DFT results

SrAs2O6 (P63/mcm), (10-11) surface, 5.9 Å film
functional: MACE-MPA-0 (machine-learned potential)
surface energy: 0.8 J/m2